First-principles data

FrRuCl2F4 (space group P-1, no. 2); PBEsol+SOC (remark: not the ground state; doubtful: the cell and its end members may not have kept one structure); energy of mixing from FrRuF6 and FrRuCl6 in the R-3 structure: 6.857 meV/atom